Calculated properties

Calculations on diffusion of interstitial chlorine in Mo3Si (space group Pm-3n) with PBEsol on rescaled r2SCAN geometries (remark: not checked against measurements; one hop wasn't confirmed by a DFT saddle, so a barrier may be higher) yield a 3D migration energy barrier E_m without zero-point correction of 0.19 eV and a ZPE-corrected 3D migration barrier (ZPE from r2SCAN) of 0.17 eV.
With r2SCAN+rVV10 on rescaled r2SCAN geometries, we obtain for diffusion of interstitial sulfur in AuAl2 (space group Fm-3m) (at the energy minimum S displaces one Au atom and sits on its lattice site) (remark: not checked against measurements; the lowest interstitial has a host atom off its site, which may take a high barrier to reach; in the undisturbed crystal it would dissolve less, bind to vacancies more strongly and perhaps move faster) a 3D migration energy barrier E_m without zero-point correction of 0.82 eV and a ZPE-corrected 3D migration barrier (ZPE from r2SCAN) of 0.83 eV.
Calculations on diffusion of interstitial sulfur in CoSi (space group P2_13) with r2SCAN+rVV10 on rescaled r2SCAN geometries (remark: not checked against measurements; the small cell strains the interstitial, raising its energy; the small cell strains the saddle, raising its energy) yield a 3D migration energy barrier E_m without zero-point correction of 0.42 eV and a ZPE-corrected 3D migration barrier (ZPE from r2SCAN) of 0.40 eV.
Calculations on C migration by the interstitial mechanism in NiSi (space group Pnma) with RPBE on rescaled r2SCAN geometries (remark: not checked against measurements; one hop wasn't confirmed by a DFT saddle, so a barrier may be higher; reaching this path from the most stable site may cost more) yield a 3D migration energy barrier E_m without zero-point correction of 0.96 eV and a ZPE-corrected 3D migration barrier (ZPE from r2SCAN) of 0.92 eV.
With r2SCAN+rVV10 on rescaled r2SCAN geometries, we obtain for diffusion of interstitial phosphorus in W (space group Pm-3n) (remark: not checked against measurements) a 3D migration energy barrier E_m without zero-point correction of 0.45 eV and a ZPE-corrected 3D migration barrier (ZPE from r2SCAN) of 0.42 eV.
With r2SCAN+rVV10 on rescaled r2SCAN geometries, we obtain for diffusion of interstitial fluorine in RuO2 (space group P4_2/mnm) (remark: not checked against measurements; run without spin, though r2SCAN would give the crystal moments; an unconverged hop may be higher; a lower path may have been missed) a 3D migration energy barrier E_m without zero-point correction of 0.86 eV and a ZPE-corrected 3D migration barrier (ZPE from r2SCAN) of 0.85 eV.
With DFT (r2SCAN), we obtain for diffusion of interstitial sulfur in TaC (space group Fm-3m) (at the energy minimum S displaces one C atom and sits on its lattice site) (remark: not checked against measurements; the small cell strains the interstitial, raising its energy; the small cell strains the saddle, raising its energy) a 3D migration energy barrier E_m without zero-point correction of 3.06 eV and a zero-point-corrected energy barrier to three-dimensional migration of 3.05 eV.
With DFT (r2SCAN), we obtain for diffusion of interstitial boron in PtAl2 (space group Fm-3m) (at the energy minimum B displaces one Pt atom and sits on its lattice site) (remark: not checked against measurements; the lowest interstitial has a host atom off its site, which may take a high barrier to reach; in the undisturbed crystal it would dissolve less, bind to vacancies much more strongly and perhaps move faster; reaching this path from the most stable site may cost more) a 3D migration energy barrier E_m without zero-point correction of 1.38 eV and a zero-point-corrected energy barrier to three-dimensional migration of 1.40 eV.
Calculations on diffusion of interstitial iodine in Pd (space group Fm-3m) with DFT (r2SCAN) (remark: not checked against measurements; run without spin, though r2SCAN would give the crystal moments; the small cell strains the interstitial, raising its energy; the small cell strains the saddle, raising its energy) yield a 3D migration energy barrier E_m without zero-point correction of 0.54 eV and a zero-point-corrected energy barrier to three-dimensional migration of 0.53 eV.
With r2SCAN+rVV10 on rescaled r2SCAN geometries, we obtain for diffusion of interstitial oxygen in Re (space group P6_3/mmc) (remark: the same calculation in r2SCAN missed its lab check on diffusivities; reaching this path from the most stable site may cost more) a 3D migration energy barrier E_m without zero-point correction of 1.54 eV and a ZPE-corrected 3D migration barrier (ZPE from r2SCAN) of 1.49 eV.
Calculations on diffusion of interstitial boron in Ti5Si3 (space group P6_3/mcm) with DFT (r2SCAN) (remark: not checked against measurements) yield a 3D migration energy barrier E_m without zero-point correction of 3.30 eV and a zero-point-corrected energy barrier to three-dimensional migration of 3.26 eV.
Calculations on diffusion of interstitial argon in TaN (space group P-6m2) (at the energy minimum Ar displaces one N atom and sits on its lattice site) with DFT (r2SCAN) (remark: not checked against measurements; the small cell strains the interstitial, raising its energy; a lower, broken-up form of the interstitial isn't counted; the small cell strains the saddle, raising its energy; a lower path may have been missed; reaching this path from the most stable site may cost more) yield a 3D migration energy barrier E_m without zero-point correction of 3.26 eV and a zero-point-corrected energy barrier to three-dimensional migration of 3.24 eV.